First-principles data

We ran DFT (r2SCAN) on HoMnAl [Imma, No. 74] (remark: 4f moments left out) and found that its largest atomic moment is 3.75 μB, its magnetisation is 0.00 T, its size of the spin polarisation at Fermi level is 0.00 % and its lead of parallel spins over the best other order is -61 meV per magnetic atom.

We ran DFT (r2SCAN) on TiFeGe [P-62m] and found that its volume is 14.1 Å³/atom.

We ran r2SCAN+rVV10 on Cu2PSe3 [Imm2, No. 44] and found that its density is 5.40 g/cm³, its energy above competing phases is 41 meV/atom, its cohesive energy is 3.46 eV/atom and its states at Fermi level is 0.21 per eV per atom.

We ran DFT (r2SCAN) on ordered In0.5Al0.5Se [I4/mcm, No. 140] and found that its formation energy is -0.80 eV/atom.

We ran DFT (r2SCAN) on Sc8Al4C3N [R-3m, No. 166] (NSP calculation) and found that its formation energy is -0.71 eV/atom.

When the (001) facet of ScSbS3 [Pnma, No. 62] is calculated with band alignment in G0W0 (on r2SCAN's bands), the ionisation energy by G0W0 at the most stable face is 6.78 eV and the electron affinity by G0W0 is 4.46 eV.

When Y12Bi3PaO28 [C2/m, No. 12] is calculated with r2SCANh, the formation energy is -3.21 eV/atom.

We ran DFT (r2SCAN) on CaAl5 [P6/mmm] and found that its density is 2.46 g/cm³, its energy above competing phases is 41 meV/atom, its cohesive energy is 3.48 eV/atom and its states at Fermi level is 0.36 per eV per atom.